Calculations on the Ba-Mg-Ga compound Ba2MgGa3 (space group Cm, no. 8) with r²SCAN yield an ε′(633 nm) of 5.1 and an ε2 at 633 nm of 23.
With r²SCAN, we obtain for the Y-Pd-In compound YPdIn2 (space group I4mm, no. 107) an average net Bader charge per Y atom of 1.64 e, an average net Bader charge per Pd atom of -1.19 e and an average net Bader charge per In atom of -0.22 e.
With r²SCAN, we obtain for titanium bismuth telluride (Ti3BiTe) (space group P21/m, no. 11) a 3d-projected electron count per Ti site in the occupied bands of 3.0, a normalized first moment of the occupied Ti 3d projected density of states about EF of -1.54 eV, a 6s-projected electron count per Bi site in the occupied bands of 1.7, a normalized first moment of the occupied Bi 6s projected density of states about EF of -11.68 eV, a 6p-projected electron count per Bi site in the occupied bands of 3.7 and a normalized first moment of the occupied Bi 6p projected density of states about EF of -3.40 eV.
Calculations on TcO2F3 (space group P-1, no. 2) with r2SCAN+rVV10 yield a pressure derivative of the band gap of -36.9 meV/GPa, a theoretical band-gap deformation potential dE_g/d ln V of 0.61 eV, a theoretical slope of the minimum direct gap vs. ln(V/V0) of 0.62 eV and a bulk modulus of 16.5 GPa.
Calculations on the Hf-Ti-Ni compound Hf2TiNi2 (space group P4/mbm, no. 127) with r²SCAN yield a Ti quadrupolar coupling magnitude of 16.6 MHz, a highest NQR transition frequency for Ti of 3.55 MHz, an electric field gradient Vzz at Ni of 6.26 ×10²¹ V/m², a ηQ(Ni) of 0.12, a Ni quadrupolar coupling magnitude of 24.5 MHz and a highest NQR transition frequency for Ni of 12.3 MHz.
Calculations on the Ni-Ir compound NiIr3 (space group Imm2, no. 44) with r²SCAN yield a 3d-projected electron count per Ni site in the occupied bands of 8.7, a normalized first moment of the occupied Ni 3d projected density of states about EF of -2.28 eV, a 5d-projected electron count per Ir site in the occupied bands of 7.9 and a normalized first moment of the occupied Ir 5d projected density of states about EF of -3.92 eV.
With r2SCAN+U+rVV10, we obtain for Ni(UO2)2(AsO4)2·12H2O (space group P-1, no. 2) a bulk modulus K of 28 GPa.
Calculations on the La-Sc-Mg-Pd compound LaSc2MgPd4 (space group R-3m, no. 166) with r²SCAN yield a CIE 1976 lightness of 74, an a* of 8, a CIE 1976 b* coordinate of 4 and a CIELAB chroma of 9.
With r2SCAN+U, we obtain for bismuth cobalt palladium oxide (Bi2CoPd3O8) (space group P-1, no. 2) a theoretical bandgap of 0.00 eV.
With r2SCAN+U, we obtain for calcium vanadium oxide (CaVO2) (space group R-3m, no. 166) a heat of formation of -2.71 eV per atom.
With r2SCAN+rVV10, we obtain for C10H14CrN2NaO8 (space group C2/c, no. 15) a Pugh's ductility index (B/G) of 1.83, a longitudinal sound velocity of 4.38 km s⁻¹, a transverse elastic wave velocity vt of 2.46 km s⁻¹, an average sound speed v_avg of 2.74 km s⁻¹, a Debye temperature of 398 K and a minimum phonon thermal conductivity of 1.2 W/m-K.
Calculations on Ca2MgSbAs (space group Cmc21, no. 36) with r2SCAN+rVV10 yield a m*h,a of 0.65 m₀, an effective mass of holes in the b direction of 1.1 m₀ and a hole mass parallel to the c-axis of 1.9 m₀.